Computed values

formula & space group & system & method & remark & result \\
\hline
CuAgCoBr4 & I-4 & +3% uniaxial strain along [110] & SOGGA & - & softest optical mode frequency at q = 0 (negative if unstable) 34.82 cm-1 \\
In2Al2As3Sb & Pmm2 & - & DFT-PBEsol & - & softest optical mode frequency at q = 0 (negative if unstable) 42.56 cm-1; κ$_{l}$,avg (300 K) 13.10 W/(m K); direction-averaged lattice contribution to the thermal conductivity at room temperature with every element isotopically pure 13.14 W/(m K) \\
LaVO4 & P4/nbm & at 1.5 GPa & DFT-PBEsol & - & softest optical mode frequency at q = 0 (negative if unstable) 91.62 cm-1; orientationally averaged electronic relative permittivity ε$_{r}$,∞ 5.149; orientationally averaged refractive index in the long-wavelength limit 2.269; linear birefringence (e-ray index minus o-ray index) 0.103 \\
Zr$_{2}$AgAuZn$_{2}$ & #187 & at 5 GPa & DFT-HSE06 & - & softest optical mode frequency at q = 0 (negative if unstable) 80.66 cm-1 \\
HfSn2S6 & R-3 & at 2 GPa & rVV10 & - & softest optical mode frequency at q = 0 (negative if unstable) 17.21 cm-1 \\
Pb$_{2}$BiNbO$_{6}$ & #12 & - & MACE-MPA-0 (machine-learned potential) & - & softest optical mode frequency at q = 0 (negative if unstable) -45.17 cm-1 \\
HfTi$_{3}$C$_{2}$N$_{2}$ & #139 & - & DFT-PBEsol & - & softest optical mode frequency at q = 0 (negative if unstable) 223.6 cm-1; e-ph resistivity at room temperature (I ∥ ab) 20.61 uOhm cm; ρ$_{ph}$(300 K) along c 14.03 uOhm cm; e-ph coupling constant 0.522; conduction-electron mean free path at room temperature 6.035 nm \\
Y3Zn2Al & P4/mmm & - & DFT-PBEsol & - & softest optical mode frequency at q = 0 (negative if unstable) 89.23 cm-1 \\
YAgSe2 & P-3m1 & - & PET-OMat-S+D3(BJ) (machine-learned potential) & - & softest optical mode frequency at q = 0 (negative if unstable) 53.52 cm-1 \\
In$_{4}$GaAs$_{2}$Sb$_{3}$ & #160 & - & PET-OMat-S (machine-learned potential) & - & softest optical mode frequency at q = 0 (negative if unstable) 24.96 cm-1 \\
NOClF$_{4}$ & #108 & at 1.5 GPa & rVV10 & - & softest optical mode frequency at q = 0 (negative if unstable) 59.34 cm-1 \\
MgCd$_{2}$ZnO$_{4}$ & #160 & - & DFT-r2SCAN & - & softest optical mode frequency at q = 0 (negative if unstable) 28.61 cm-1 \\
MgIn2GeN4 & I-42m & -1% biaxial strain in the (100) plane & DFT-r2SCAN & - & softest optical mode frequency at q = 0 (negative if unstable) 143.3 cm-1 \\
Rb$_{2}$AuCuSe$_{2}$ & #12 & on the lattice of Cs2AuCuSe2 & r2SCAN+D3(BJ)-ATM & - & softest optical mode frequency at q = 0 (negative if unstable) 24.93 cm-1; orientationally averaged electronic relative permittivity ε$_{r}$,∞ 4.152; orientationally averaged refractive index in the long-wavelength limit 2.038 \\
Mg$_{2}$ScPd$_{3}$ & #123 & +3% uniaxial strain along [110], other dimensions held & PET-OMAD-S (machine-learned potential) & - & softest optical mode frequency at q = 0 (negative if unstable) 78.99 cm-1 \\
LaPd$_{2}$Si & #166 & - & optB88-vdW & - & softest optical mode frequency at q = 0 (negative if unstable) 89.76 cm-1 \\
GaSiO$_{3}$ & #162 & +1.5% shear strain between [0001] and [11-20] & DFT-PBEsol & - & softest optical mode frequency at q = 0 (negative if unstable) 182.3 cm-1; orientationally averaged electronic relative permittivity ε$_{r}$,∞ 3.554; orientationally averaged refractive index in the long-wavelength limit 1.885 \\
ZrVSb & I4/mmm & - & DFT-PBEsol & - & softest optical mode frequency at q = 0 (negative if unstable) 94.08 cm-1 \\
CsZnGaF6 & P312 & - & SevenNet-l3i5 (machine-learned potential) & - & softest optical mode frequency at q = 0 (negative if unstable) 55.48 cm-1 \\
Al$_{3}$N$_{2}$As & #156 & on the lattice of Al3N2P & SevenNet-l3i5 (machine-learned potential) & - & softest optical mode frequency at q = 0 (negative if unstable) 40.50 cm-1 \\
La$_{2}$YFe$_{3}$Si$_{6}$ & #12 & - & PET-OMAD-S (machine-learned potential) & - & softest optical mode frequency at q = 0 (negative if unstable) -57.20 cm-1 \\
AuInSn$_{2}$ & #99 & - & DFT-HSE06 & - & softest optical mode frequency at q = 0 (negative if unstable) 12.80 cm-1 \\
Fe$_{7}$Al$_{2}$ & #164 & +3.6% biaxial strain in the (0001) plane, other dimensions held & MACE-MPA-0 (machine-learned potential) & - & softest optical mode frequency at q = 0 (negative if unstable) 111.0 cm-1 \\
Ga$_{4}$SiGe$_{3}$O$_{14}$ & #166 & on the lattice of In4SiGe3O14 & DFT-r2SCAN & - & softest optical mode frequency at q = 0 (negative if unstable) -168.0 cm-1 \\
Sc$_{2}$CuIn & #123 & - & PET-MAD-S 1.6 (machine-learned potential) & - & softest optical mode frequency at q = 0 (negative if unstable) 104.7 cm-1 \\
HfMo2SiC4 & P3m1 & - & SevenNet-l3i5 (machine-learned potential) & doubtful: it relaxed to a cell whose proportions differ from the given one's by over 8% & softest optical mode frequency at q = 0 (negative if unstable) 64.54 cm-1 \\
Sc$_{2}$GaAlN$_{4}$ & #123 & - & PET-OMat-S+D3(BJ) (machine-learned potential) & - & softest optical mode frequency at q = 0 (negative if unstable) 116.2 cm-1 \\
α-Sn & Fd-3m & -1% biaxial strain in the (110) plane & GFN1-xTB (tight binding) & - & softest optical mode frequency at q = 0 (negative if unstable) 215.8 cm-1 \\
zinc tin phosphide (ZnSnP$_{2}$) & #115 & - & DFT-PBEsol & - & softest optical mode frequency at q = 0 (negative if unstable) 79.65 cm-1 \\
ScZr$_{4}$Tl & #65 & - & DFT-HSE06 & - & softest optical mode frequency at q = 0 (negative if unstable) 76.76 cm-1 \\
GeSSe & P-3m1 & on the lattice of HfSSe & r2SCAN+rVV10 & - & softest optical mode frequency at q = 0 (negative if unstable) 22.41 cm-1 \\
Au$_{3}$Cu$_{2}$In & #187 & - & DFT-PBEsol & - & softest optical mode frequency at q = 0 (negative if unstable) 35.77 cm-1 \\